Simulation summary

compound; symmetry; case; functional; remark; result
trigonal Zn3Si2GeN6; P31m; Ga(Si) defect, 1 out of 6; PBE; doubtful; "net spin moment of the cell 0.006 μB; largest spin moment on one atom 0.001 μB"
rhombohedral ordered In1.5Al0.5O3; R3; Pb(In) defect (site 2 of 3), 1 out of 12; PBE; -; "net spin moment of the cell 0.924 μB; largest spin moment on one atom 0.200 μB"
rhombohedral MgGeN2; R3m; neutral N(i) defect, simulation box of 28 atoms; PBEsol+D3; -; "net spin moment of the cell 1 μB; largest spin moment on one atom 0.143 μB"
hexagonal ordered Mg0.75Zn0.25O; P-6m2; neutral V(Mg) defect (site 1 of 2), simulation box of 32 atoms; LDA; doubtful: the moment doesn't fit the electron count, so bands are partly filled on this k-mesh; "net spin moment of the cell 1.565 μB; largest spin moment on one atom 0.176 μB"
monoclinic Al4GeO8; C2/m; neutral V(Al) defect (4-fold site), simulation box of 26 atoms; mBJ; -; "net spin moment of the cell 3 μB; largest spin moment on one atom 0.789 μB"
trigonal ordered In0.25Ga0.75S; P3m1; Cl(S) defect (site 2 of 4), 1 out of 16; PBE+D3(BJ); doubtful: the moment doesn't fit the electron count, so bands are partly filled on this k-mesh; "net spin moment of the cell 0.556 μB; largest spin moment on one atom 0.046 μB"
Si3Sn; P-4m2; As substituting for Si (next to 4 Si), under +1.6% of biaxial strain in the (001) plane, 1 in 24; r2SCAN; doubtful; "net spin moment of the cell 0.002 μB; largest spin moment on one atom 0.000 μB"
orthorhombic ordered Ge0.5Si0.5O2; Cmmm; N(O) defect (next to 1 Ge and 2 Si), 25% N doping, +1% biaxial strain in the (001) plane ({001} in the parent tetragonal cell); r2SCAN; -; "net spin moment of the cell 1 μB; largest spin moment on one atom 0.623 μB"
6H-PbI2; P3m1; Se substituting for I (site 3 of 6), 1 in 24; r²SCAN+rVV10; -; "net spin moment of the cell 1 μB; largest spin moment on one atom 0.303 μB"
tetragonal GeSi2N4; I-42d; neutral V(N) defect, simulation box of 28 atoms; PBE; doubtful: the moment doesn't fit the electron count, so bands are partly filled on this k-mesh; "net spin moment of the cell 0.660 μB; largest spin moment on one atom 0.132 μB"
triclinic Sc2YInAl2N6; P1; C(N) defect (site 2 of 6), 16.7% C doping; LDA; doubtful: the moment doesn't fit the electron count, so bands are partly filled on this k-mesh; "net spin moment of the cell 0.600 μB; largest spin moment on one atom 0.318 μB"
orthorhombic In2ScN3; Cmc21; neutral V(Sc) defect, simulation box of 24 atoms; HSEsol; -; "net spin moment of the cell 3 μB; largest spin moment on one atom 0.655 μB"
rhombohedral SiC; R3m; In(Si) defect, +2% (111) epitaxial strain, dopant fraction 1/16; PBE; doubtful; "net spin moment of the cell 0.202 μB; largest spin moment on one atom 0.021 μB"
WMoSe4; P-6m2; As substituting for Se (next to 3 Mo), 1 in 16; HSE06; doubtful; "net spin moment of the cell 0.500 μB; largest spin moment on one atom 0.149 μB"
tetragonal KLaTi2O6; P4/mmm; neutral V(K) defect, simulation box of 40 atoms; r2SCAN; doubtful; "net spin moment of the cell 0.333 μB; largest spin moment on one atom 0.029 μB"
spinel MgGa2O4; -; neutral V(Mg) defect, simulation box of 28 atoms; PBEsol; -; "net spin moment of the cell 2 μB; largest spin moment on one atom 0.413 μB"
BiSb3Se4Te2; -; neutral Sb vacancy (site 3 of 3) in a sheet, 20-atom cell; PBEsol; doubtful; "net spin moment of the cell 0.309 μB; largest spin moment on one atom 0.023 μB"
rhombohedral MnS; R-3m; neutral C(i) defect, simulation box of 28 atoms; PBE; -; net spin moment of the cell 2 μB
w-BN; P63mc; neutral N vacancy, under +1.5% of biaxial strain in the (0001) plane, 36-atom cell; PBE; -; "net spin moment of the cell 1 μB; largest spin moment on one atom 0.052 μB"
Ga3Al5As8; P3m1; Ge substituting for Ga (site 2 of 3), 1 in 9; MS2; doubtful; "net spin moment of the cell 0.242 μB; largest spin moment on one atom 0.027 μB"
Al2TaNbN4O2; P1; C substituting for N (site 2 of 4), 25% C; PBE; -; "net spin moment of the cell 1 μB; largest spin moment on one atom 0.397 μB"
monoclinic Al3BP4; Cm; neutral V(B) defect, simulation box of 32 atoms; PBE; doubtful: the moment doesn't fit the electron count, so bands are partly filled on this k-mesh; "net spin moment of the cell 0.830 μB; largest spin moment on one atom 0.127 μB"
orthorhombic ordered Hf0.25Zr0.75O2; Pmm2; Nb(Zr) defect (site 2 of 2), 1 out of 12; PBE; -; net spin moment of the cell 1 μB
monoclinic ordered Ge0.75Si0.25O2; C2; Al(Ge) defect (site 2 of 2), 1 out of 6; LDA; -; "net spin moment of the cell 1 μB; largest spin moment on one atom 0.211 μB"
HfGeO4; I41/a; Al substituting for Ge, 1 in 4; revPBE; -; "net spin moment of the cell 1 μB; largest spin moment on one atom 0.126 μB"
monoclinic ordered Zr0.25Ti0.75O2; P2/m; N(O) defect (site 1 of 4), 1 out of 16; PBE; -; "net spin moment of the cell 1 μB; largest spin moment on one atom 0.482 μB"
Pb2SeTe; P-1; neutral Pb-on-Se antisite, 32-atom cell; AM05; -; "net spin moment of the cell 0.005 μB; largest spin moment on one atom 0.000 μB"
W3MoS4Se4; Pmm2; neutral W vacancy (site 1 of 3), 24-atom cell; HSE06; -; "net spin moment of the cell 0.000 μB; largest spin moment on one atom 0.000 μB"
monoclinic Ba2LaNbO6; C2/m; Sr(La) defect, 1 out of 4; PBEsol; -; "net spin moment of the cell 0.908 μB; largest spin moment on one atom 0.065 μB"
Ca3GeS; Pnma; N substituting for S, 12.5% N; PBEsol; doubtful; "net spin moment of the cell 0.491 μB; largest spin moment on one atom 0.036 μB"
Mg2ZnCl6; -; S(Cl) defect (next to 1 Mg and 2 Zn) in a sheet, 1 out of 18; LDA; -; "net spin moment of the cell 1 μB; largest spin moment on one atom 0.692 μB"
InAl2N3; P3m1; Se substituting for N (site 4 of 6), 1 in 18; LDA; doubtful; "net spin moment of the cell 0.000 μB; largest spin moment on one atom 0.000 μB"